First-principles data

Crystal & System & Theory & Remark & Ground-state IAO charge of C [e] \\
\hline
SiO$_2$ on polar 4H-SiC surfaces & C atom (bonded to 3 Si at 1.79 Å; 2.2 Å from the defect's centre; 3.9 Å into the 4H-SiC from the interface at the Si face (0001) of 4H-SiC) at a Si vacancy with added 2 H (charge -2; 3.4 Å into the 4H-SiC from the interface at the Si face (0001) of 4H-SiC) in a stack & HSE06 & one small model of the interface & -1.22 \\